Computed values

(0001) face of wurtzite-structure ZnO after hydroxylation, carrying 5.6 OH bridges per nm², surface Zn atom (bonded to 4 O, and to O of the adsorbate; 1.1 Å below the adsorbate-free surface's top heavy atom) beside adsorbed atomic O, surface concentration Γ = 0.92 nm⁻² | HSE06 ΔSCF on r2SCAN+rVV10 geometries (remark: the slab has an unscreened polarization field; the slab's own field lowers the top's lines by roughly 0.2 eV against the substrate's; a bond of the surface opens) | ΔEB(Zn 2p3/2) relative to the substrate line: 0.35 eV